Ge2Bi3SbTe8 in Pm, #6 | rev-vdW-DF2 | lattice parameter a 7.527 Å | lattice parameter b 4.343 Å | c lattice constant 14.02 Å | calculated density 7.051 g/cm^3 | avg. NN distance r_NN 3.022 Å | conventional-cell β 100.2 degrees